DFT results

formula	symmetry	system	theory	result
Ti2ZrNi4Si4	#71	-	r2SCAN	ρ_calc 6.119 g/cm3; average nearest-neighbor distance ⟨d_NN⟩ 2.393 Å; lattice constant a 3.718 Å; unit-cell edge length b 6.372 Å; lattice parameter c 12.24 Å; average distance from Ti to its 12 nearest neighbors 2.712 Å
IrBiSb(100) surface	#14	12.2 Å film	SevenNet-0 (machine-learned potential)	E_surf 0.5 J/m2
Pt3In2	#194	Re_Pt center, 1 in 24	r2SCAN	density of electronic states g(E) within roughly 0.4 eV on either side of the Fermi level 0.295 states/eV per atom
Ge6Si5C	#6	-	GFN1-xTB (tight binding)	density of electronic states g(E) within roughly 0.4 eV on either side of the Fermi level 0.110 states/eV per atom